Calculated properties

Formula, Symmetry, System, Theory, E_vac − E_F [eV], lab value
Hf9W4Co, "P63/mmc, hexagonal", "(0001) face, treated as non-magnetic", r²SCAN, 3.16, -
LaGeBi, "Cmcm, orthorhombic", (1 3 0) face, r2SCAN+rVV10, 3.61, -
Heusler Ni2TiGa, "Fm-3m, cubic", "(3 3 1) face, treated as non-magnetic", r²SCAN, 3.97, -
ThZn2, "P6/mmm, hexagonal", (10-12) face, r2SCAN+rVV10, 3.47, -
Hf2Ti3Ge4, "P21/c, monoclinic", (1 0 0) face, r²SCAN, 4.89, -
CuAl2-type dichromium boride, -, "(3 1 0) face, treated as non-magnetic", r²SCAN, 4.66, Cr2B (phase not stated): work function = 2.58 eV (298 K)
Pt3Cd, "Cmmm, orthorhombic", (0 0 1) face, r²SCAN, 4.65, -
Nb4Ru, "C2/m, monoclinic", (5 1 0) face, r²SCAN, 4.37, -
WMo2O6, "P42/mnm, tetragonal", (1 1 0) face, r²SCAN, 4.98, -
RbCuTe2, "P4/nmm, tetragonal", (1 1 0) face, r2SCAN+rVV10, 4.15, -
Mo4N3, "P63/mmc, hexagonal", (20-21) face, r²SCAN, 4.83, -
Hf8C2O, "C2/m, monoclinic", (1 1 0) face, r²SCAN, 3.45, -
A15 trimolybdenum silicide, "Pm-3n, cubic", (2 1 1) face, GGA-PBEsol, 4.34, -
pentaniobium trisilicide (Nb5Si3), "I4/mcm, tetragonal", (1 1 2) face, r²SCAN, 3.66, -
D0a TiCu3, -, (0 1 2) face, r²SCAN, 4.69, -
ThCu2Ge2, "I4/mmm, tetragonal", (1 0 3) face, r²SCAN, 3.80, -
Mo2IrB2, "Pnnm, orthorhombic", (2 2 1) face, r²SCAN, 4.93, -
B2 iron rhodium, -, (1 1 0) face, r²SCAN, 4.78, -
NaCu3Sb2, "P-3m1, trigonal", (01-11) face, r²SCAN, 4.21, -
rocksalt europium monoxide, -, (3 1 1) face, r2SCAN+rVV10, 2.51, EuO (Fm-3m): work function = 2 eV
Co2AuTe4, "Fd-3m, cubic", "(1 1 1) face, treated as non-magnetic", r2SCAN+rVV10, 4.54, -
half-Heusler ErAuPb, -, (1 0 0) face, r²SCAN, 3.78, -
SrPd2Zn3, "P6/mmm, hexagonal", (21-31) face, r²SCAN, 3.52, -
BaIn, "Cmcm, orthorhombic", (1 1 0) face, r²SCAN, 2.39, -